Computed values

Calculations on the short-circuited CoSi2(111)/wz-AlN(0001)/CoSi2(111) heterostructure with each electrode terminated by its Si plane (8 cation planes thick, fluorite-type CoSi2 strained to fit the film, abrupt single-domain model, at the interface that the polarization points away from) with r2SCAN+rVV10 (remark: not checked against measurements; an electrode reconstructed) yield a distance from the film's outermost cations to the electrode's first plane of 2.36 Å, a buckling of the electrode's first plane of 0.11 Å, a Bader charge of the nearer half of the electrode of 6.07 e/nm², a mean Bader charge of the film's outermost N of -2.36 e and a greatest height of the film's N beyond its outermost cations of 0.61 Å. Calculations on substitutional Mo at the W site 5.1 Å below the Si-terminated (112) surface of tetragonal WSi2 with RPBE on rescaled rev-vdW-DF2 geometries (remark: the same calculation in rev-vdW-DF2 missed its lab check on pure metals) yield a substitution energy (Mo taken from solid Mo, W returned to solid W) of -0.48 eV. Calculations on a Zn atom (bonded to 4 O at 1.87 to 2.29 Å) in non-crystalline In–Ga–Zn oxide with [In]:[Ga]:[Zn] = 4:2:3 (undefected host, quenched structure no. 5) with r²SCAN (remark: such values missed their lab check; a learned potential made the glass) yield a quadrupole coupling C_Q of ⁶⁷Zn of -35.7 MHz and a field-gradient asymmetry η of 0.65. With one-shot HSE06 on r2SCAN+rVV10 orbitals and geometries, we obtain for a substrate-free TiO2 film (tetragonal rutile, P42/mnm) with (001) orientation and 10 layers of cations (2×2 lateral supercell (A = 84 Å²), top and bottom surfaces each carrying 2 H2O) (remark: not checked against measurements; these methods wrongly put other TiO2 phases below rutile) an energy relative to the bulk rutile (P42/mnm) phase and free H2O at 0 K of 212.0 meV per cation. Calculations on beryllium-doped Hf0.5Zr0.5O2, monoclinic P21/c polymorph, 3.12% cation-site substitution, 1.56% of O sites vacant as compensation (stress-free, Zr16Hf15BeO63 SQS supercell, one configuration) with r2SCAN+rVV10 yield a mean Bader charge of Be of 1.76 e, a mean Bader charge of Hf of 2.72 e, a mean Bader charge of Zr of 2.68 e and a mean Bader charge of O of -1.36 e. With transition-state theory on rev-vdW-DF2//r2SCAN+rVV10, we obtain for the reaction RuO4 → RuO4* (between the inhibitors) at a full inhibitor layer of butylamine (bound by BuNH2 → C4H10N* + ½ H2; 6.1 per nm²) on clean Cu(111) (1.48 nm² supercell, gas pressure 10 Pa) (remark: not checked against measurements; from a constrained structure, not a true saddle; the adsorbed precursor is ionized, so this holds only at about one per cell; the top may be a constrained point on the way into the layer; with estimated vibrations) a log10 of the rate constant of the reaction from the adsorbed state in s⁻¹ (250 °C) of -5.5. Calculations on aqueous-phase [Co(C2H3O2)2(H2O)4] (octahedral, quartet, ligand bound by 2 carboxyl O; ligand, in any protonation state: acetate) with B3LYP-D4/C-PCM with no outer waters yield a O-H bond length of the most positive H of 0.971 Å, a zero-point energy of 525.3 kJ/mol and a coordination number of Co of 6. Calculations on the dissociation of gas-phase WOCl4(OH2)⁺ into WCl4(OH2)⁺ and O with ωB97M-V//ωB97X-D3(BJ) (remark: not checked against measurements) yield a dissociation energy at 0 K of 3.59 eV. Calculations on gaseous AlCl3(AsH3)⁻ (doublet, anion of: (arsine)trichloroaluminium) with ωB97X-D3(BJ) yield a Hirshfeld charge on the Al atom of 0.28 e, a Hirshfeld charge on each Cl atom of -0.33 e, a Hirshfeld charge on the arsine ligand of -0.29 e, a Hirshfeld spin population on the Al atom of 0.20, a Hirshfeld spin population on each Cl atom of 0.02 and a Hirshfeld spin population on the arsine ligand of 0.71. Calculations on the gas-phase reaction CHBr3 → CBr3 + H with a collision-limit estimate on ωB97M-V//PBE0-D3(BJ) (remark: not checked against measurements) yield a log10 of an upper bound on the high-pressure rate constant in s⁻¹ (200 °C) of -26.4, a log10 of an upper bound on the high-pressure rate constant in s⁻¹ (300 °C) of -18.8 and a log10 of an upper bound on the high-pressure rate constant in s⁻¹ (400 °C) of -13.5. With rev-vdW-DF2, we obtain for the Al(CH3CH(CH2)CH3)2(Me-amd) adsorbate on the (Al,Sc)-terminated Al3Sc(111) slab (Me-amd: N,N'-dimethylacetamidinate) a zero-point energy change on adsorption of 0.03 eV, a net Bader charge on the adsorbate of -0.67 e, a work function change on adsorption (one adsorbate per 2.03 nm²) of -0.59 eV and a highest harmonic wavenumber of the adsorbate of 3088 cm-1. Calculations on perovskite-phase SrTiO3 ((001) film at +0.5% biaxial strain, space group Ima2, pseudocubic axes a ≤ b) with PBEsol (remark: not checked against measurements; the cell is polar, so this may be a frozen ferroelectric's response; its symmetry isn't settled; omits the quantum motion that keeps real SrTiO3 non-polar) yield an ionic polarization from formal charges of 15.5 μC/cm².